Compound & Symmetry & Method & Remark & Fraction of the bulk semilocal band gap retained at the surface [%] \\
\hline
Si(SO$_{4}$)$_{2}$ & Pnnm & derived from a search for surface states (r2SCAN) & may differ on a face or cut of like energy; a learned potential puts a cut that couldn't be used 0.13 J/m² lower & 77 \\
defect chalcopyrite CdAl$_{2}$Te$_{4}$ & - & derived from a search for surface states (r2SCAN+rVV10) & may differ on a face or cut of like energy & 70 \\